LiGaSi2O6 [C2/c] was studied in r²SCAN, where its single-crystal elastic constant C11 equals 197 GPa, its single-crystal elastic constant C12 equals 86.1 GPa, its single-crystal elastic constant C13 equals 84.0 GPa, its single-crystal elastic constant C22 equals 181 GPa, its single-crystal elastic constant C23 equals 96.1 GPa and its single-crystal elastic constant C33 equals 300 GPa.